Simulation summary

Compound	System	Functional	Result
first intermediate in the aqueous oxidation of the Si-H bond of Si(SiH3)(NH2)(OH)-H (a cluster model of silicon with nitrogen) by H2O2	3 further explicit waters, etchant at 1 mol/L, multistep oxidation; at this point: adduct	ωB97M-V/SMD//B3LYP-D4	WBI(Si–H_leaving) 0.85; IAO-derived charge of the silicon center 1.16 e; IAO-derived partial atomic charge on the H being displaced -0.20 e
second transition state in the aqueous oxidation of the Si-H bond of SiH(GeH3)2-H (a cluster model of SiGe) by HO2⁻	3 further explicit waters, etchant at 1 mol/L, multistep oxidation; at this point: H-O forms, Si-H breaks, O-O breaks and H transfer	ωB97M-V/SMD//B3LYP-D4	WBI(Si–H_leaving) 0.53; IAO-derived charge of the silicon center 0.64 e; IAO-derived partial atomic charge on the H being displaced -0.16 e
second intermediate in the aqueous cleavage of the Si-H bond of SiF3-H by HF	3 further explicit waters, etchant at 1 mol/L, associative path; at this point: adduct	ωB97M-V/SMD//B3LYP-D4	WBI(Si–H_leaving) 0.79; IAO-derived charge of the silicon center 1.75 e; IAO-derived partial atomic charge on the H being displaced -0.29 e; Si–O Wiberg index for the newly created bond 0.31
transition state in the aqueous cleavage of the Si-H bond of SiH3-H by water	3 further explicit waters, in pure water, direct path with no adduct; at this point: Si-O forms, Si-H breaks and 4 H transfers	ωB97M-V/SMD//B3LYP-D4	WBI(Si–H_leaving) 0.62; IAO-derived charge of the silicon center 0.74 e; IAO-derived partial atomic charge on the H being displaced -0.32 e; forming-bond Si–O Wiberg index 0.44